We ran r²SCAN molecular dynamics on the recoil ejection of F from the surface of Si(110) with an on-top H monolayer (one per top Si) in which F replaces H at an areal density of 2.4 nm⁻² (1.25 nm² slab at 0 K, outermost F with 1 bond to substrate Si, launched at 7.028 eV along the outward normal, single run) and found that its outward z-displacement of F at time 6.6 fs is 0.54 Å, its outward z-displacement of F at time 14.26 fs is 1.06 Å, its outward z-displacement of F at time 23.14 fs is 1.57 Å, its outward z-displacement of F at time 33.64 fs is 2.04 Å, its outward z-displacement of F at time 47.14 fs is 2.55 Å and its outward z-displacement of F at time 62.14 fs is 3.02 Å.

We ran PBEsol on rescaled r²SCAN geometries on brittle cleavage parallel to the (111) crystallographic plane of TeZn (F-43m) (stepped cleavage, 8.65 × 8.65 Å surface cell, γ = 60°) (remark: not checked against measurements; may depend on the slab's thickness) and found that its relaxed cleavage energy (sum over both faces, most stable structure found in r2SCAN) is 0.859 J m⁻².

We ran DFT (r2SCAN) on a Zr-for-Nb substitution (ZrNb) in NNb (P-6m2) (remark: not checked against measurements) and found that its defect formation energy of dissolved Zr, chemical potentials fixed by bulk Zr and bulk Nb is -0.26 eV.

We ran hybrid DFT (HSE06) on polar o-phase HfO2 (Pca21, No. 29) with anion-site fractions of 3.12% N and 3.12% H (fully relaxed Hf32O60N2H2 supercell) (remark: not checked against measurements) and found that its bulk modulus (Voigt–Reuss–Hill average) is 222 GPa and its modulus of rigidity (Hill average) is 116 GPa.